Relaxed structures from a DFT study of these cases:
- HfCl4 adsorbed on a full inhibitor layer of p-toluidine (bound by toluidine → C7H8N* + ½ H2; 4.0 per nm²) on bare Cu(111)
- the reaction [C7H8N]* + HfCl4 → Cl* + [C7H8N]HfCl3 at a full inhibitor layer of p-toluidine (bound by toluidine → C7H8N* + ½ H2; 4.0 per nm²) on bare Cu(111)
- the reaction HfCl4 → HfCl3* + Cl* at a full inhibitor layer of p-toluidine (bound by toluidine → C7H8N* + ½ H2; 4.0 per nm²) on bare Cu(111)
- HfCl4 adsorbed on a full inhibitor layer of p-toluidine (bound by toluidine → C7H8N* + ½ H2; 4.0 per nm²), less one molecule per cell, on bare Cu(111)
- the reaction [C7H8N]* + HfCl4 → Cl* + [C7H8N]HfCl3 at a full inhibitor layer of p-toluidine (bound by toluidine → C7H8N* + ½ H2; 4.0 per nm²), less one molecule per cell, on bare Cu(111)
- the reaction HfCl4 → HfCl4* (between the inhibitors) at a full inhibitor layer of p-toluidine (bound by toluidine → C7H8N* + ½ H2; 4.0 per nm²), less one molecule per cell, on bare Cu(111)

They can include metastable forms and reference structures, such as a clean host or a free molecule. Learned potentials proposed many of the starting structures, and made any amorphous part.

A slab (C42Cl4Cu108H48HfN6), relaxed in r2SCAN+rVV10 with the first 54 atoms held:
209
Lattice="13.0813 0 0 -6.5407 11.3288 0 0 0 30" pbc="T T F"
Cu 2.907 0 6
Cu 7.267 0 6
Cu 11.628 0 6
Cu 0.727 1.259 6
Cu 5.087 1.259 6
Cu 9.448 1.259 6
Cu -1.454 2.518 6
Cu 2.907 2.518 6
Cu 7.267 2.518 6
Cu 0.727 3.776 6
Cu 5.087 3.776 6
Cu 9.448 3.776 6
Cu -1.454 5.035 6
Cu 2.907 5.035 6
Cu 7.267 5.035 6
Cu -3.634 6.294 6
Cu 0.727 6.294 6
Cu 5.087 6.294 6
Cu -1.454 7.553 6
Cu 2.907 7.553 6
Cu 7.267 7.553 6
Cu -3.634 8.811 6
Cu 0.727 8.811 6
Cu 5.087 8.811 6
Cu -5.814 10.07 6
Cu -1.453 10.07 6
Cu 2.907 10.07 6
Cu 1.454 0 8.056
Cu 5.814 0 8.056
Cu 10.174 0 8.056
Cu -0.727 1.259 8.056
Cu 3.634 1.259 8.056
Cu 7.994 1.259 8.056
Cu 1.454 2.518 8.056
Cu 5.814 2.518 8.056
Cu 10.174 2.518 8.056
Cu -0.727 3.776 8.056
Cu 3.634 3.776 8.056
Cu 7.994 3.776 8.056
Cu -2.907 5.035 8.056
Cu 1.454 5.035 8.056
Cu 5.814 5.035 8.056
Cu -0.727 6.294 8.056
Cu 3.634 6.294 8.056
Cu 7.994 6.294 8.056
Cu -2.907 7.553 8.056
Cu 1.454 7.553 8.056
Cu 5.814 7.553 8.056
Cu -5.087 8.811 8.056
Cu -0.727 8.811 8.056
Cu 3.634 8.811 8.056
Cu -2.907 10.07 8.056
Cu 1.454 10.07 8.056
Cu 5.814 10.07 8.056
Cu 13.07 0 10.086
Cu 6.514 1.211 10.117
Cu 10.902 1.219 10.077
Cu 2.152 1.277 10.141
Cu 0 2.498 10.073
Cu 8.732 2.51 10.102
Cu 6.52 3.744 10.067
Cu 2.185 3.756 10.11
Cu 10.89 3.776 10.086
Cu 4.334 4.985 10.117
Cu 8.722 4.995 10.077
Cu -0.028 5.052 10.14
Cu -2.181 6.274 10.072
Cu 6.551 6.286 10.102
Cu 0.004 7.532 10.106
Cu 4.34 7.519 10.067
Cu 8.71 7.553 10.085
Cu -2.208 8.831 10.14
Cu 2.154 8.762 10.116
Cu 6.542 8.771 10.077
Cu -4.361 10.051 10.072
Cu 4.371 10.062 10.101
Cu -2.176 11.309 10.11
Cu 2.16 11.296 10.066
Cu 4.352 2.453 10.185
Cu 2.172 6.229 10.186
Cu -0.009 10.007 10.182
Cu 11.598 2.502 12.006
Cu 0.657 3.772 12.046
Cu 9.417 6.277 12.006
Cu -1.527 7.548 12.043
Cu 7.237 10.054 12.005
Cu -3.705 11.325 12.046
Cu 9.462 1.211 12.064
Cu 7.288 2.468 12.076
Cu 5.169 3.715 12.122
Cu 7.283 4.986 12.065
Cu 5.107 6.243 12.075
Cu 2.988 7.49 12.123
Cu 5.102 8.762 12.063
Cu 2.926 10.021 12.071
Cu 0.808 11.27 12.119
Cu 0.683 1.262 12.239
Cu 2.869 2.491 12.241
Cu 9.414 3.703 12.244
Cu -1.494 5.037 12.236
Cu 0.686 6.271 12.236
Cu 7.231 7.478 12.244
Cu -3.677 8.816 12.233
Cu -1.493 10.047 12.241
Cu 5.051 11.255 12.241
Cu 5.096 1.198 12.31
Cu 2.913 4.973 12.31
Cu 0.728 8.756 12.295
N 12.655 0.627 13.771
N 10.487 4.403 13.771
N 8.299 8.181 13.768
H 7.563 0.798 13.914
N 2.837 3.728 13.899
H 5.373 4.583 13.915
N 0.633 7.531 13.886
H 3.167 8.393 13.901
N -1.521 11.285 13.901
H 12.094 1.357 14.21
H 9.924 5.131 14.21
H 7.747 8.916 14.21
H 1.92 3.62 14.324
H -0.283 7.42 14.312
H -2.438 11.184 14.326
C 5.151 3.794 14.647
C 2.95 7.59 14.621
C 7.335 0.015 14.652
H 2.018 0.789 14.741
H -0.149 4.555 14.743
H -2.341 8.397 14.731
C 3.819 3.403 14.834
C -2.055 3.603 14.814
C 1.618 7.201 14.813
C -4.22 7.393 14.808
C -0.54 10.964 14.84
C -6.425 11.156 14.812
H 9.247 2.447 15.118
H 7.116 6.19 15.114
H 4.882 9.993 15.117
H 4.993 7.46 15.233
C -2.916 7.634 15.248
C 1.424 0.038 15.255
H 7.187 3.691 15.284
C -0.746 3.809 15.259
H 2.829 11.225 15.285
C 3.976 7.143 15.448
C 10.257 2.638 15.471
C 6.171 3.368 15.493
C 8.12 6.406 15.466
C 5.891 10.186 15.468
C 1.811 10.913 15.498
C 1.352 6.417 15.95
C 3.549 2.63 15.977
C -0.817 10.207 15.993
H 2.531 2.32 16.18
H 0.335 6.108 16.155
H -1.837 9.911 16.2
C -2.391 6.953 16.338
C -4.61 10.674 16.346
C -0.244 3.117 16.353
C 3.712 6.337 16.548
C 10.771 1.941 16.559
C 5.902 2.582 16.607
C 8.657 5.721 16.551
C 6.41 9.489 16.554
C 1.537 10.134 16.616
H 0.762 3.333 16.701
H -1.39 7.197 16.68
H -3.606 10.894 16.693
C 4.565 2.235 16.831
C 2.374 6 16.785
C 0.196 9.81 16.85
C -1.018 2.174 17.029
C -3.136 5.989 17.016
H 5.783 6.033 17.048
C -5.379 9.726 17.022
H 10.15 1.204 17.059
H 8.06 4.965 17.052
H 5.793 8.746 17.051
H 7.962 2.459 17.21
H 3.588 10.071 17.261
C 4.794 5.905 17.488
C 6.974 2.169 17.569
H 2.126 5.38 17.642
H 2.673 8.603 17.609
C 2.611 9.693 17.565
H 6.977 1.087 17.717
H 4.316 1.63 17.699
H -0.059 9.222 17.728
H 4.688 4.851 17.759
H 0.579 1.248 18.132
C -0.488 1.455 18.233
H -1.496 5.22 18.177
C -2.585 5.287 18.22
H -3.764 8.898 18.176
C -4.848 9.012 18.228
H 10.1 4.274 18.303
H 7.795 8.017 18.323
H 12.078 0.505 18.384
H 4.775 6.501 18.409
H 6.824 2.635 18.549
H 2.413 10.05 18.581
H -0.623 2.056 19.138
H -2.849 5.823 19.137
H -5.082 9.566 19.143
Cl 2.458 3.315 19.655
Cl 2.664 6.994 20.46
Cl 5.736 4.784 20.891
Hf 3.438 4.896 21.014
Cl 2.828 4.449 23.185

A slab (C42Cl4Cu108H48HfN6), relaxed in r2SCAN+rVV10 with the first 54 atoms held:
209
Lattice="13.0813 0 0 -6.5407 11.3288 0 0 0 30" pbc="T T F"
Cu 2.907 0 6
Cu 7.267 0 6
Cu 11.628 0 6
Cu 0.727 1.259 6
Cu 5.087 1.259 6
Cu 9.448 1.259 6
Cu -1.454 2.518 6
Cu 2.907 2.518 6
Cu 7.267 2.518 6
Cu 0.727 3.776 6
Cu 5.087 3.776 6
Cu 9.448 3.776 6
Cu -1.454 5.035 6
Cu 2.907 5.035 6
Cu 7.267 5.035 6
Cu -3.634 6.294 6
Cu 0.727 6.294 6
Cu 5.087 6.294 6
Cu -1.454 7.553 6
Cu 2.907 7.553 6
Cu 7.267 7.553 6
Cu -3.634 8.811 6
Cu 0.727 8.811 6
Cu 5.087 8.811 6
Cu -5.814 10.07 6
Cu -1.453 10.07 6
Cu 2.907 10.07 6
Cu 1.454 0 8.056
Cu 5.814 0 8.056
Cu 10.174 0 8.056
Cu -0.727 1.259 8.056
Cu 3.634 1.259 8.056
Cu 7.994 1.259 8.056
Cu 1.454 2.518 8.056
Cu 5.814 2.518 8.056
Cu 10.174 2.518 8.056
Cu -0.727 3.776 8.056
Cu 3.634 3.776 8.056
Cu 7.994 3.776 8.056
Cu -2.907 5.035 8.056
Cu 1.454 5.035 8.056
Cu 5.814 5.035 8.056
Cu -0.727 6.294 8.056
Cu 3.634 6.294 8.056
Cu 7.994 6.294 8.056
Cu -2.907 7.553 8.056
Cu 1.454 7.553 8.056
Cu 5.814 7.553 8.056
Cu -5.087 8.811 8.056
Cu -0.727 8.811 8.056
Cu 3.634 8.811 8.056
Cu -2.907 10.07 8.056
Cu 1.454 10.07 8.056
Cu 5.814 10.07 8.056
Cu 13.07 0.001 10.085
Cu 6.513 1.213 10.112
Cu 10.901 1.219 10.075
Cu 2.15 1.281 10.14
Cu -0.002 2.5 10.069
Cu 8.733 2.512 10.1
Cu 6.522 3.744 10.063
Cu 2.183 3.759 10.106
Cu 10.89 3.778 10.086
Cu 4.333 4.988 10.112
Cu 8.72 4.996 10.074
Cu -0.03 5.056 10.139
Cu -2.182 6.274 10.071
Cu 6.553 6.288 10.101
Cu 0.002 7.535 10.103
Cu 4.342 7.521 10.063
Cu 8.709 7.554 10.086
Cu -2.21 8.833 10.14
Cu 2.153 8.764 10.111
Cu 6.541 8.772 10.075
Cu -4.362 10.052 10.071
Cu 4.373 10.064 10.1
Cu -2.178 11.311 10.106
Cu 2.162 11.297 10.062
Cu 4.351 2.455 10.174
Cu 2.172 6.232 10.175
Cu -0.01 10.009 10.171
Cu 11.594 2.506 12.007
Cu 0.653 3.771 12.043
Cu 9.413 6.281 12.007
Cu -1.53 7.546 12.042
Cu 7.233 10.058 12.008
Cu -3.709 11.324 12.043
Cu 9.459 1.214 12.062
Cu 7.284 2.471 12.071
Cu 5.164 3.717 12.111
Cu 7.279 4.989 12.062
Cu 5.104 6.246 12.071
Cu 2.986 7.494 12.116
Cu 5.1 8.765 12.061
Cu 2.923 10.025 12.066
Cu 0.803 11.272 12.11
Cu 0.682 1.27 12.232
Cu 2.869 2.494 12.241
Cu 9.411 3.708 12.243
Cu -1.494 5.042 12.241
Cu 0.686 6.269 12.233
Cu 7.23 7.482 12.246
Cu -3.678 8.819 12.238
Cu -1.496 10.047 12.238
Cu 5.049 11.256 12.245
Cu 5.092 1.2 12.299
Cu 2.911 4.975 12.299
Cu 0.726 8.757 12.284
N 12.653 0.647 13.766
N 10.477 4.421 13.772
N 8.293 8.195 13.771
H 7.548 0.796 13.909
N 2.83 3.739 13.894
H 5.364 4.594 13.914
N 0.639 7.526 13.873
H 3.161 8.42 13.902
N -1.535 11.288 13.89
H 12.095 1.377 14.207
H 9.915 5.149 14.21
H 7.741 8.928 14.215
H 1.912 3.644 14.322
H -0.274 7.421 14.306
H -2.453 11.195 14.318
C 7.319 0.012 14.645
C 2.954 7.615 14.621
H 2.026 0.831 14.716
C 5.141 3.811 14.653
H -2.34 8.351 14.743
C 3.809 3.422 14.837
C 10.991 3.604 14.815
H -0.152 4.493 14.757
C 1.628 7.203 14.803
C -4.244 7.391 14.81
C -0.555 10.961 14.83
C -6.41 11.186 14.806
H 9.175 2.504 15.103
H 7.061 6.231 15.112
H 4.903 10.023 15.138
C 1.44 0.079 15.237
H 7.177 3.699 15.285
C -0.777 3.765 15.266
H 4.993 7.528 15.258
C -2.935 7.6 15.254
H 2.814 11.212 15.277
C 10.188 2.661 15.463
C 6.161 3.38 15.495
C 8.072 6.419 15.462
C 3.981 7.19 15.46
C 5.916 10.218 15.477
C 1.795 10.902 15.488
C 1.366 6.411 15.934
C 3.536 2.654 15.983
C -0.834 10.196 15.977
H 0.352 6.086 16.13
H 2.518 2.345 16.183
H -1.855 9.897 16.178
C -2.429 6.905 16.344
C -4.581 10.726 16.332
C -0.301 3.047 16.356
C 10.672 1.943 16.549
C 8.591 5.719 16.548
C 5.892 2.591 16.607
C 3.721 6.386 16.562
C 6.446 9.53 16.56
C 1.519 10.124 16.605
H 0.711 3.222 16.707
H -1.424 7.125 16.691
H -3.577 10.957 16.672
C 4.552 2.256 16.837
C 2.387 6.022 16.784
C 0.177 9.798 16.836
H 10.026 1.223 17.042
C -1.111 2.125 17.023
H 7.971 4.981 17.047
C -3.199 5.955 17.017
C -5.337 9.776 17.016
H 5.836 8.79 17.07
H 7.945 2.522 17.237
H 5.774 6.329 17.2
H 3.574 10.032 17.228
C 4.795 5.968 17.518
H 7.027 1.061 17.601
C 6.969 2.151 17.551
H 4.85 4.88 17.599
H 2.146 5.409 17.647
C 2.592 9.694 17.56
H 4.305 1.643 17.7
H 2.627 8.606 17.651
H -0.08 9.208 17.712
H -1.68 4.798 18.004
H 0.446 1.142 18.134
H 8.228 7.961 18.053
C -0.617 1.372 18.22
C -2.659 5.235 18.216
C -4.791 9.041 18.202
H 11.927 0.43 18.341
H -3.745 9.295 18.38
H 9.757 4.43 18.528
H 4.603 6.358 18.523
H 6.779 2.516 18.565
H 2.416 10.101 18.561
H -0.76 1.956 19.135
H -2.537 5.92 19.06
H -5.356 9.281 19.108
Cl 1.229 4.126 19.898
Cl 2.78 0.685 19.975
Cl 4.927 3.737 20.548
Hf 2.849 2.807 20.868
Cl 2.435 2.671 23.125

A slab (C42Cu108H48N6), relaxed in r2SCAN+rVV10 with the first 54 atoms held:
204
Lattice="13.0813 0 0 -6.5407 11.3288 0 0 0 27.5" pbc="T T F"
Cu 2.907 0 6
Cu 7.267 0 6
Cu 11.628 0 6
Cu 0.727 1.259 6
Cu 5.087 1.259 6
Cu 9.448 1.259 6
Cu -1.454 2.518 6
Cu 2.907 2.518 6
Cu 7.267 2.518 6
Cu 0.727 3.776 6
Cu 5.087 3.776 6
Cu 9.448 3.776 6
Cu -1.454 5.035 6
Cu 2.907 5.035 6
Cu 7.267 5.035 6
Cu -3.634 6.294 6
Cu 0.727 6.294 6
Cu 5.087 6.294 6
Cu -1.454 7.553 6
Cu 2.907 7.553 6
Cu 7.267 7.553 6
Cu -3.634 8.811 6
Cu 0.727 8.811 6
Cu 5.087 8.811 6
Cu -5.814 10.07 6
Cu -1.453 10.07 6
Cu 2.907 10.07 6
Cu 1.454 0 8.055
Cu 5.814 0 8.055
Cu 10.174 0 8.055
Cu -0.727 1.259 8.055
Cu 3.634 1.259 8.055
Cu 7.994 1.259 8.055
Cu 1.454 2.518 8.055
Cu 5.814 2.518 8.055
Cu 10.174 2.518 8.055
Cu -0.727 3.776 8.055
Cu 3.634 3.776 8.055
Cu 7.994 3.776 8.055
Cu -2.907 5.035 8.055
Cu 1.454 5.035 8.055
Cu 5.814 5.035 8.055
Cu -0.727 6.294 8.055
Cu 3.634 6.294 8.055
Cu 7.994 6.294 8.055
Cu -2.907 7.553 8.055
Cu 1.454 7.553 8.055
Cu 5.814 7.553 8.055
Cu -5.087 8.811 8.055
Cu -0.727 8.811 8.055
Cu 3.634 8.811 8.055
Cu -2.907 10.07 8.055
Cu 1.454 10.07 8.055
Cu 5.814 10.07 8.055
Cu 13.072 0.007 10.085
Cu 6.516 1.215 10.119
Cu 10.903 1.226 10.076
Cu 2.153 1.287 10.143
Cu 0 2.507 10.071
Cu 8.733 2.517 10.102
Cu 6.522 3.749 10.067
Cu 2.186 3.765 10.108
Cu 10.892 3.783 10.085
Cu 4.335 4.991 10.119
Cu 8.723 5.002 10.076
Cu -0.027 5.063 10.143
Cu -2.18 6.283 10.071
Cu 6.553 6.293 10.102
Cu 0.005 7.541 10.108
Cu 4.342 7.526 10.067
Cu 8.712 7.559 10.085
Cu -2.207 8.839 10.143
Cu 2.155 8.767 10.119
Cu 6.543 8.778 10.076
Cu -4.36 10.059 10.071
Cu 4.373 10.069 10.102
Cu -2.175 11.317 10.108
Cu 2.162 11.302 10.067
Cu 4.354 2.462 10.186
Cu 2.174 6.238 10.186
Cu -0.006 10.014 10.186
Cu 2.836 0.003 12.046
Cu 11.598 2.512 12.008
Cu 0.656 3.779 12.046
Cu 9.418 6.288 12.008
Cu -1.524 7.555 12.046
Cu 7.238 10.064 12.008
Cu 9.465 1.218 12.063
Cu 7.288 2.475 12.074
Cu 5.172 3.721 12.128
Cu 7.285 4.995 12.063
Cu 5.108 6.251 12.074
Cu 2.992 7.497 12.128
Cu 5.105 8.771 12.063
Cu 2.928 10.027 12.074
Cu 0.812 11.274 12.128
Cu 0.684 1.275 12.233
Cu 2.867 2.5 12.244
Cu 9.413 3.709 12.242
Cu -1.496 5.051 12.233
Cu 0.687 6.277 12.244
Cu 7.232 7.485 12.241
Cu -3.676 8.827 12.233
Cu -1.493 10.053 12.244
Cu 5.052 11.261 12.241
Cu 5.092 1.204 12.308
Cu 2.912 4.981 12.308
Cu 0.732 8.757 12.308
N 12.657 0.646 13.766
N 10.477 4.423 13.766
N 8.297 8.199 13.766
H 7.547 0.834 13.908
N 2.834 3.74 13.898
H 5.367 4.61 13.908
N 0.653 7.517 13.898
H 3.186 8.386 13.908
N -1.527 11.293 13.898
H 12.091 1.37 14.207
H 9.911 5.146 14.207
H 7.731 8.922 14.207
H 1.918 3.639 14.33
H -0.262 7.415 14.33
H -2.442 11.191 14.33
C 7.332 0.036 14.634
C 5.152 3.812 14.634
C 2.972 7.588 14.634
H 2.026 0.84 14.712
H -0.155 4.616 14.712
H -2.335 8.393 14.712
C 3.823 3.418 14.828
C -2.043 3.633 14.804
C 1.643 7.195 14.828
C -4.224 7.409 14.804
C -0.538 10.971 14.828
C -6.404 11.185 14.804
H 9.28 2.451 15.129
H 7.1 6.227 15.129
H 4.919 10.003 15.129
C 1.446 0.085 15.235
C -0.735 3.861 15.235
C -2.915 7.637 15.235
H 7.193 3.711 15.258
H 5.013 7.488 15.258
H 2.833 11.264 15.258
C 10.291 2.655 15.47
C 6.179 3.386 15.473
C 8.11 6.431 15.47
C 3.999 7.163 15.472
C 5.93 10.207 15.47
C 1.818 10.939 15.472
C 3.561 2.65 15.976
C 1.381 6.426 15.976
C -0.8 10.202 15.976
H 2.544 2.341 16.186
H 0.364 6.117 16.186
H -1.816 9.893 16.186
C -0.211 3.179 16.325
C -2.391 6.955 16.325
C -4.571 10.731 16.325
C 10.826 1.968 16.554
C 5.919 2.601 16.589
C 8.646 5.744 16.554
C 3.739 6.377 16.588
C 6.466 9.521 16.554
C 1.559 10.153 16.588
H 0.796 3.411 16.659
H -1.385 7.187 16.659
H -3.565 10.963 16.659
C 4.582 2.26 16.826
C 2.402 6.036 16.826
C 0.222 9.812 16.826
C -0.96 2.224 17.01
C -3.14 6 17.009
C -5.321 9.776 17.009
H 10.222 1.22 17.059
H 8.042 4.996 17.059
H 5.862 8.772 17.059
H 7.981 2.512 17.191
H 5.801 6.289 17.191
H 3.621 10.065 17.191
C 7.001 2.18 17.537
C 4.821 5.957 17.536
C 2.641 9.733 17.536
H 7.035 1.093 17.64
H 4.855 4.87 17.639
H 2.674 8.646 17.639
H 4.338 1.662 17.701
H 2.158 5.439 17.701
H -0.022 9.215 17.701
H 12.38 0.462 18.213
C -0.412 1.515 18.211
H 0.678 1.564 18.238
H 10.2 4.238 18.213
C -2.592 5.291 18.211
H -1.502 5.34 18.238
H 8.02 8.015 18.213
C -4.772 9.067 18.211
H -3.683 9.117 18.238
H 6.837 2.6 18.535
H 4.657 6.377 18.534
H 2.477 10.153 18.534
H -0.79 1.963 19.135
H -2.97 5.739 19.135
H -5.151 9.516 19.135

A slab (C42Cu108H48N6), relaxed in r2SCAN+rVV10 with the first 54 atoms held:
204
Lattice="13.0813 0 0 -6.5407 11.3288 0 0 0 27.5" pbc="T T F"
Cu 2.907 0 6
Cu 7.267 0 6
Cu 11.628 0 6
Cu 0.727 1.259 6
Cu 5.087 1.259 6
Cu 9.448 1.259 6
Cu -1.454 2.518 6
Cu 2.907 2.518 6
Cu 7.267 2.518 6
Cu 0.727 3.776 6
Cu 5.087 3.776 6
Cu 9.448 3.776 6
Cu -1.454 5.035 6
Cu 2.907 5.035 6
Cu 7.267 5.035 6
Cu -3.634 6.294 6
Cu 0.727 6.294 6
Cu 5.087 6.294 6
Cu -1.454 7.553 6
Cu 2.907 7.553 6
Cu 7.267 7.553 6
Cu -3.634 8.811 6
Cu 0.727 8.811 6
Cu 5.087 8.811 6
Cu -5.814 10.07 6
Cu -1.453 10.07 6
Cu 2.907 10.07 6
Cu 1.454 0 8.055
Cu 5.814 0 8.055
Cu 10.174 0 8.055
Cu -0.727 1.259 8.055
Cu 3.634 1.259 8.055
Cu 7.994 1.259 8.055
Cu 1.454 2.518 8.055
Cu 5.814 2.518 8.055
Cu 10.174 2.518 8.055
Cu -0.727 3.776 8.055
Cu 3.634 3.776 8.055
Cu 7.994 3.776 8.055
Cu -2.907 5.035 8.055
Cu 1.454 5.035 8.055
Cu 5.814 5.035 8.055
Cu -0.727 6.294 8.055
Cu 3.634 6.294 8.055
Cu 7.994 6.294 8.055
Cu -2.907 7.553 8.055
Cu 1.454 7.553 8.055
Cu 5.814 7.553 8.055
Cu -5.087 8.811 8.055
Cu -0.727 8.811 8.055
Cu 3.634 8.811 8.055
Cu -2.907 10.07 8.055
Cu 1.454 10.07 8.055
Cu 5.814 10.07 8.055
Cu -0.015 2.504 10.04
Cu 6.51 1.25 10.111
Cu 10.903 1.213 10.111
Cu 2.216 1.257 10.122
Cu 4.356 2.494 10.139
Cu 8.737 2.511 10.113
Cu 2.179 3.77 10.085
Cu 6.555 3.788 10.12
Cu 10.891 3.763 10.107
Cu 4.335 5.001 10.089
Cu 8.711 4.993 10.131
Cu -0.037 5.057 10.127
Cu -2.187 6.256 10.069
Cu 6.552 6.278 10.1
Cu 0.006 7.547 10.089
Cu 4.346 7.552 10.055
Cu 8.686 7.55 10.075
Cu -2.202 8.813 10.06
Cu 2.154 8.788 10.109
Cu 0.004 10.032 10.127
Cu 4.362 10.065 10.097
Cu -2.18 11.316 10.103
Cu 2.167 11.316 10.068
Cu 6.53 11.295 10.098
Cu 2.168 6.251 10.163
Cu 6.563 8.788 10.154
Cu -4.39 10.099 10.158
Cu 0.747 1.29 12.008
Cu 0.643 3.772 12.016
Cu -3.64 6.332 12.018
Cu 5.025 6.287 12.002
Cu -1.536 7.54 12.016
Cu 9.435 1.202 12.117
Cu 11.632 2.446 12.068
Cu 7.295 2.486 12.115
Cu 5.149 3.756 12.093
Cu 2.934 7.542 12.118
Cu -3.657 8.805 12.092
Cu 5.05 8.774 12.083
Cu -1.456 9.999 12.095
Cu 2.894 10.058 12.091
Cu 0.747 11.298 12.096
Cu 5.119 1.239 12.218
Cu 2.834 2.59 12.193
Cu 0.647 6.274 12.196
Cu -3.623 11.299 12.232
Cu 5.068 11.313 12.236
Cu 9.448 3.689 12.251
Cu -1.502 5.002 12.262
Cu 2.89 5.04 12.28
Cu 7.301 5.057 12.256
Cu 7.246 7.546 12.261
Cu 0.727 8.789 12.275
Cu 7.262 10.045 12.286
N 4.107 0.526 13.763
N 10.548 4.357 13.838
N 0.428 7.52 13.787
N 6.228 10.877 13.789
N 2.753 3.834 13.876
H 5.351 4.438 13.861
N 7.083 6.409 13.885
H 0.258 0.347 14.072
H -0.23 2.988 14.117
H -0.524 7.504 14.149
H 3.504 1.21 14.218
H 9.908 5.062 14.202
H 6.105 6.328 14.157
H -3.467 7.29 14.217
H 2.938 8.318 14.182
H 0.148 11.28 14.193
H 1.833 3.864 14.309
C 5.058 3.707 14.626
H 10.338 0.023 14.767
C 3.695 3.473 14.837
C 1.291 7.075 14.798
C 2.618 7.512 14.848
C -1.904 11.038 14.789
C 10.961 3.592 14.942
C -0.531 10.793 14.894
C -0.894 2.92 14.982
C 5.679 10.35 14.999
C 7.822 6.452 15.072
C -3.93 6.886 15.121
H 7.082 3.361 15.213
C 6.038 3.173 15.45
C 4.397 10.719 15.417
H 7.442 9.248 15.529
H -0.153 5.783 15.742
H -3.801 10.704 15.734
C 0.865 6.164 15.776
C 3.492 7.048 15.822
H 4.505 7.437 15.838
C -2.731 10.528 15.796
C 6.456 9.565 15.854
C -0.007 10.055 15.946
C 3.353 2.773 16.007
H 1.063 9.877 15.984
H 0.45 1.676 16.093
C -0.496 2.211 16.106
C 10.148 3.506 16.084
H 9.182 4 16.08
H 2.306 2.611 16.238
H 6.204 5.733 16.288
C 7.238 6.054 16.287
C -3.201 6.844 16.303
H -2.164 7.165 16.293
C 5.699 2.437 16.582
C 3.93 10.351 16.669
C 1.736 5.736 16.767
C 3.066 6.166 16.814
H 7.631 1.563 16.926
C 4.336 2.278 16.854
C -2.195 9.844 16.877
C -0.824 9.587 16.973
H 2.945 10.683 16.986
C 5.979 9.206 17.111
C 10.571 2.825 17.214
C 11.802 2.168 17.257
C 6.759 1.894 17.493
H 1.374 5.039 17.519
C 7.965 6.04 17.465
C 9.31 6.416 17.499
C 4.713 9.599 17.544
H 4.505 4.772 17.606
H 4.036 1.723 17.737
H -2.86 9.483 17.656
H 0.111 7.854 17.847
H 6.608 8.603 17.759
C 4.001 5.701 17.892
H 6.387 1.047 18.072
H 9.92 2.794 18.083
H 4.771 6.448 18.091
C -0.236 8.85 18.14
H -0.196 0.592 18.238
H 7.104 2.66 18.198
H 7.477 5.711 18.379
C -0.803 1.462 18.491
H 0.635 9.379 18.537
H -1.907 6.292 18.559
H 3.464 5.5 18.822
C -2.975 6.362 18.769
H 3.397 8.456 18.798
H -0.962 8.734 18.945
C 4.184 9.211 18.892
H 11.439 1.121 19.1
H -0.194 2.125 19.115
H 9.823 5.5 19.376
H -3.132 7.255 19.384
H 3.745 10.07 19.405
H 4.968 8.799 19.528
